Simulation summary

compound & space group & method & atomic volume [Å3/atom] \\
\hline
antiperovskite Y3TlC & Pm-3m & DFT-r2SCAN & 23.7 \\